Q: What does PBEsol on HSE06 geometries give for Ge on Ga's site next to a vacancy of Ga in wurtzite GaN (space group P63mc) (charge +1, spin 3/2, about C1 symmetry, nucleus: Ga with 4 N at 1.93 to 1.94 Å, 1.93 Å from the atom with the most spin) (remark: the ground state is unsure)?
A: The e²qQ/h for ⁶⁹Ga is 9.43 MHz and the N↑ − N↓ in the atom's Voronoi cell is -0.001 electrons.